Calculated properties

[r²SCAN] CoSi/Si(111) metal-semiconductor junction, with O segregated at the interface: interface energy = 0.23 J/m²
[r²SCAN] HfRh/GaAs(001) metal-semiconductor junction: interface energy = 0.59 J/m²
[r²SCAN] Sc₅Si₃/GaN(0001̄) metal-semiconductor junction: interface energy = -1.06 J/m²
[r²SCAN] LaSi/AlAs(110) metal-semiconductor junction: interface energy = -0.69 J/m²
[r²SCAN] YPt₃/β-Ga₂O₃(100) metal-semiconductor junction: interface energy = -0.29 J/m²
[r²SCAN] LuSi on Si(001): interface energy = 1.15 J/m²
[r²SCAN] TaPt₂/CdZnTe₂(001) metal-semiconductor junction: interface energy = 1.24 J/m²
[r²SCAN] ZrMo₂/6H-SiC(0001) metal-semiconductor junction: interface energy = 0.64 J/m²
[r²SCAN] Hf₂Si/Si(111) metal-semiconductor junction, with In segregated at the interface: interface energy = 1.03 J/m²
[r²SCAN] ZrSi₂/Si(001) metal-semiconductor junction, with Se segregated at the interface: interface energy = 0.82 J/m²
[r²SCAN] MgAg on H-terminated diamond(001): interface energy = 1.07 J/m²
[r²SCAN] CrB/InAs(110) metal-semiconductor junction: interface energy = 2.08 J/m²
[r²SCAN] V₃Ge/Ga₂AsSb(001) metal-semiconductor junction: interface energy = 1.26 J/m²
[r²SCAN] CaSi2 on ZnO(000-1): interface energy = -2.82 J/m²
[r²SCAN] Hf on AlGaN2(000-1): interface energy = -1.93 J/m²
[r²SCAN] RuO2 on H-terminated diamond(110): interface energy = 0.80 J/m²